First-principles data

At the HSE06 level, a Si dangling bond (backed by three Si, a centre of the Pb family) with added F near the interface of SiO2 on Si(110) (0.9 Å into the Si from interface 2) (remark: one site in one model; the site was built around H, so may be tight; a lower structure may be missing; not checked against measurements) shows a BE w.r.t. interstitial F at 7.8 Å into Si (BE > 0 if bound, E$_F$ = E$_{VBM}$ of Si) of 2.04 eV, a binding energy relative to interstitial F at a depth of 7.8 Å in the Si (positive if bound) with the Fermi level at Si midgap of 2.76 eV and an energy cost of moving the bound F to an interstitial site 7.8 Å into the Si when the Fermi level lies at the Si conduction band minimum (CBM) of 2.70 eV.